Simulation summary

Compound; Space group; Case; Theory; Result
Na2MgSe2; #72; +2.4% [001] uniaxial strain, lateral dimensions fixed; PBEsol; "energy relative to the unstrained cell 1.050 meV/atom; uniaxial stress, positive in tension 0.808 GPa"
Hg2BrI; #107; (110) plane strained biaxially by +2%; SevenNet-0 (machine-learned potential); "energy relative to the unstrained cell 2.581 meV/atom; mean in-plane stress, positive in tension 0.500 GPa"
PtSe2; -; 2D sheet, uniaxially strained in-plane by +1%, normal to a shortest lattice vector; PET-OMAD-S+D3(BJ) (machine-learned potential); "energy relative to the unstrained cell 0.626 meV/atom; uniaxial stress, positive in tension 0.513 N/m"
LiMgAs; F-43m; +1.5% uniaxial strain along [001], other dimensions held; PBE+D2; "energy relative to the unstrained cell 1.260 meV/atom; uniaxial stress, positive in tension 1.400 GPa"